Simulation summary

a free-standing (-111) slab of monoclinic (P21/c) Hf0.5Zr0.5O2 with 6 cation layers (Hf and Zr in alternate planes, with 2 H2O taken up on each face, doped with 2 Y for Hf and 1 O vacancy per 44 Å² cell, dopants in the second cation layer at the face with the higher vacuum level before doping) was studied in r2SCAN+rVV10 (remark: not checked against measurements; sensitive to the arrangement of H; the k-mesh can miss a band edge), where its vacuum level minus VBM at the face whose vacuum level was higher before doping equals 6.43 eV, its IE on the side of the slab with the lower vacuum level before doping equals 6.53 eV, its χ, face with the higher vacuum level pre-doping equals 2.13 eV, its electron affinity on the side that had the lower vacuum level in the undoped film equals 2.23 eV and its calculated E_g (counting any surface states) equals 4.30 eV.
Within r2SCAN+rVV10, a free-standing (101) film of 6 cation layers cut from tetragonal (P42/nmc) ZrO2 (indexed on a 3.6 × 3.6 × 5.2 Å cell, bare, doped with 2 Dy for Zr and 1 O vacancy per 45 Å² cell, dopants in the second cation layer) (remark: not checked against measurements; the k-mesh can miss a band edge; 4f levels left out) is found to have an ionization potential (IP) at the face nearest the dopants of 6.12 eV, an energy from the valence band maximum to the vacuum level at the far face of 7.14 eV, an electron affinity (EA) at the face closest to the dopants of 1.97 eV, an electron affinity χ on the far side of the film of 3.00 eV and a calculated E_g (counting any surface states) of 4.14 eV.
Within HSE06 on r2SCAN+rVV10 geometries, a free-standing (011) film of 8 cation layers cut from polar orthorhombic (Pca21) Hf0.5Zr0.5O2 (polar axis c, Hf and Zr in alternate planes, bare) (remark: not checked against measurements; it may have no barrier to the lower form; only metastable; the k-mesh can miss a band edge) is found to have an ionisation energy of the positively polarised face of 5.24 eV, an ionisation energy at the polarisation's negative face of 7.10 eV, an EA of the positively polarized surface of 1.51 eV, an EA of the negatively polarized surface of 3.38 eV and a calculated E_g (counting any surface states) of 3.72 eV.
a free-standing (101) film of 8 cation layers cut from polar orthorhombic (Pca21) ZrO2 (polar axis c, with 1 HF taken up on each face per 37 Å² cell) was studied in one-shot HSE06 on r2SCAN+rVV10 orbitals and geometries (remark: this method missed its lab check; it may have no barrier to the lower form; sensitive to the arrangement of H; only metastable; the k-mesh can miss a band edge), where its E_vac − E_VBM(bulk) at the positive polar surface equals 7.48 eV and its ionisation energy from the bulk band edge (polarisation's negative face) equals 9.43 eV.
a free-standing (111) slab of monoclinic (P21/c) HfO2 with 6 cation layers (unpassivated slab, 1 Al in place of Hf and 1 interstitial H per 49 Å² in-plane cell, dopants in the topmost cation layer) was studied in one-shot HSE06 on r2SCAN+rVV10 orbitals and geometries (remark: not checked against measurements; the k-mesh can miss a band edge), where its ionization potential (IP) at the face nearest the dopants equals 7.40 eV, its energy from the valence band maximum to the vacuum level at the far face equals 7.93 eV, its electron affinity (EA) at the face closest to the dopants equals 1.71 eV, its electron affinity χ on the far side of the film equals 2.24 eV and its calculated E_g (counting any surface states) equals 5.69 eV.
a free-standing (001) film of 6 cation layers cut from antipolar orthorhombic (Pbca) Hf0.5Zr0.5O2 (indexed on a 10.0 × 5.2 × 5.1 Å cell, Hf and Zr in alternate planes, bare, doped with 1 Sr for Hf and 1 O vacancy per 53 Å² cell, dopants in the second cation layer) was studied in one-shot HSE06 on r2SCAN+rVV10 orbitals and geometries (remark: not checked against measurements; includes a lasting rearrangement of the host; the k-mesh can miss a band edge), where its ionization potential (IP) at the face nearest the dopants equals 9.19 eV, its energy from the valence band maximum to the vacuum level at the far face equals 7.15 eV, its electron affinity (EA) at the face closest to the dopants equals 4.76 eV, its electron affinity χ on the far side of the film equals 2.72 eV and its calculated E_g (counting any surface states) equals 4.43 eV.
Within one-shot HSE06 on r2SCAN+rVV10 orbitals and geometries, a freestanding (001)-oriented Hf0.5Zr0.5O2 thin film 6 cation layers thick, cut from the ferroelectric orthorhombic Pca2_1 phase (c polar axis, Hf and Zr ordered in alternate planes, 1×2 lateral cell, 2 pairs of OH⁻ (positive face) and H⁺ (negative face), 1 Ba at Hf sites plus 1 O vacancy per 53 Å² cell, dopants in the innermost layers) (remark: not checked against measurements; sensitive to the arrangement of H; the k-mesh can miss a band edge) is found to have an ionisation energy of the positively polarised face of 7.23 eV, an ionisation energy at the polarisation's negative face of 6.69 eV, an EA of the positively polarized surface of 2.05 eV, an EA of the negatively polarized surface of 1.50 eV and a calculated E_g (counting any surface states) of 5.18 eV.
Within r2SCAN+rVV10, a free-standing α-PbO2-type (Pbcn) SnO2(001) slab with 6 cation layers (indices based on a 4.7 × 5.7 × 5.2 Å unit cell, 2×1 supercell, coverage of 3 HF per 54 Å² on each side) (remark: the same calculation in HSE06 missed its lab check; sensitive to the arrangement of H; the k-mesh can miss a band edge) is found to have a mean bulk-based ionization potential (IP) of the top and bottom surfaces of 8.95 eV.